First-principles data

Compound, Space group, System, Functional, Remark, Result
hafnium zirconate, Pc, "Fe_Hf, overall spin moment 4 μB when the defect charge is +2, 5 μB when it is +1, metastable arrangement when it is +2", hybrid DFT (HSE06), the same atoms are lower as another defect; may be a broken-symmetry spin state; the spin is unsure; such values missed their lab check, "effective vibrational quantum ħΩ at charge +2 along the generalized coordinate Q between charge states +2 and +1 26 meV; reorganisation energy λ for q = +1, starting at the q = +2 equilibrium geometry 1.24 eV; Huang–Rhys factor in charge state +1, starting from the geometry of charge state +2 36; effective vibrational quantum ħΩ at charge +1 along the generalized coordinate Q between charge states +2 and +1 29 meV; 0 K emission peak width (FWHM) for capture of a CBM electron by the +2 charge state 0.53 eV"
alpha-quartz germanium oxide, -, "B_Ge, overall spin moment 2 μB when the defect charge is +1, 1 μB when it is 0, metastable arrangement when it is +1", HISS, the same atoms are lower as another defect; such values missed their lab check, "effective vibrational quantum ħΩ at charge +1 along the generalized coordinate Q between charge states +1 and 0 30 meV; reorganisation energy λ for q = 0, starting at the q = +1 equilibrium geometry 1.76 eV; Huang–Rhys factor in charge state 0, starting from the geometry of charge state +1 38; effective vibrational quantum ħΩ at charge 0 along the generalized coordinate Q between charge states +1 and 0 42 meV; 0 K emission peak width (FWHM) for capture of a CBM electron by the +1 charge state 0.66 eV"
monoclinic hafnium dioxide, -, "(Liᵢ + Ti_Hf) complex, μ_tot(q = +2) = 1 μB, μ_tot(q = +1) = 0 μB", DD-r2SCAN, the same atoms are lower as another defect; such values missed their lab check, "effective vibrational quantum ħΩ at charge +2 along the generalized coordinate Q between charge states +2 and +1 30 meV; reorganisation energy λ for q = +1, starting at the q = +2 equilibrium geometry 1.35 eV; Huang–Rhys factor in charge state +1, starting from the geometry of charge state +2 38; effective vibrational quantum ħΩ at charge +1 along the generalized coordinate Q between charge states +2 and +1 31 meV; 0 K emission peak width (FWHM) for capture of a CBM electron by the +2 charge state 0.55 eV"
bixbyite indium sesquioxide, Ia3̄, "Fᵢ, μ_tot(q = 0) = 1 μB, μ_tot(q = -1) = 0 μB", DD-r2SCAN, one vibration describes it poorly; such values missed their lab check, "effective vibrational quantum ħΩ at charge 0 along the generalized coordinate Q between charge states 0 and -1 21 meV; Huang–Rhys factor in charge state -1, starting from the geometry of charge state 0 60; effective vibrational quantum ħΩ at charge -1 along the generalized coordinate Q between charge states 0 and -1 27 meV"